Simulation summary

compound, space group, system, theory, remark, CBM effective mass [m0]
B-Ta2O5, C2/c, +2% biaxial strain in the (100) plane, r2SCAN meta-GGA, doubtful, 1.39
Pd₂TeSeO₆, Cm, "uniaxial [010] strain of +2%, laterally clamped", HSE06 hybrid DFT, -, 0.85
double perovskite Cs2NaScCl6, Fm-3m, -, HSE06 hybrid DFT, doubtful, 2.60
Cs₂PdS₂, Cmc2₁, -, OFR2, -, 1.01
Mg₆Te₅Se, C2/m, uniaxial [010] strain of -3.6%, TASK, -, 0.28
HgAs₂, Pna2₁, cell parameters taken from ZnAs₂, LAK, -, 0.13
Fr₂SnH₆, P3̄m1, -, DFT (PBEsol), -, 0.30
C₄H₃Cl₂NS, P2₁/c, 1.5 GPa, r2SCAN+D3(BJ), -, 1.56
CaAt₂, P3̄m1, +3% biaxial strain parallel to (0001), DFT-LDA, -, 0.21
thoreaulite (Ta₂SnO₆), -, -3% biaxial strain parallel to (010), DFT (PBEsol), doubtful, 1.40
TlInCl₆, C2, -3.6% biaxial strain parallel to (001), rev-vdW-DF2, -, 0.64
CO2, P42/mnm, at 6 GPa, DFT-LDA, -, 1.42
Hf₂Zr₂S₇Se, P3m1, -, rev-vdW-DF2, -, 0.61
AgAlSe₂, P3m1, -, r2SCAN meta-GGA, -, 0.13
SrTaH₇, P2₁/m, 3 GPa, DFT (PBEsol), doubtful: two programs disagree under PBEsol, 1.74
Zn4AlGaO7, P63/mmc, -, r2SCAN meta-GGA, -, 0.25